* B interstitial close to the Si(001)/Si4O5N2 interface, 0.5 Å into the amorphous Si4O5N2 from interface 2, bonded to 1 O + 2 Si at charge +1, bonded to 1 N + 1 O + 1 Si at charge -1: HISS (remark: one site in one model; a metastable level in HSE06; includes a wider rearrangement of the stack; the same calculation in HSE06 missed its lab check) 0/-1 trap level above the silicon valence band edge 1.32 eV
* O interstitial close to the Si(110)/SiO2 interface, 3.2 Å into the amorphous SiO2 from interface 1, bonded to 2 Si at charge 0, bonded to 1 H + 1 Si at charge -2: HISS (remark: one site in one model; one charge is only metastable; its rebonding leaves an atom further out short of a bond; the same calculation in HSE06 missed its lab check) 0/-1 trap level above the silicon valence band edge 2.06 eV
* near-interfacial V_Si center in a Si2N2O-on-Si(001) stack, 3.5 Å into the Si from interface 1, at a site bonded to 4 Si: TASK (remark: one site in one model; one charge is only metastable; a nearby site is lower; a lower state of another sort isn't counted; a broken-symmetry spin state; the same calculation in HSE06 missed its lab check) +2/+1 trap level above the silicon valence band edge -0.61 eV
* O vacancy near the interface of HfO2/SiO2 on Si(001) (model 2), interface 3, second contact of SiO2 with HfO2, 0.1 Å into a-SiO2, Hf/Si coordination 1/1: HISS (remark: one site in one model; a nearby site is lower; a lower state of another sort isn't counted; includes a wider rearrangement of the stack; not converged with the cell's size; the same calculation in HSE06 missed its lab check) +2/0 trap level above the silicon valence band edge 0.78 eV
* N vacancy close to the Si(001)/Si3N4 interface, 0.3 Å into the a-Si3N4 from interface 1: DFT-r2SCAN (remark: one site in one model; one charge is only metastable; the defect moves or rebonds away from this site; the same calculation in HSE06 missed its lab check) +1/-1 trap level above the silicon valence band edge 1.98 eV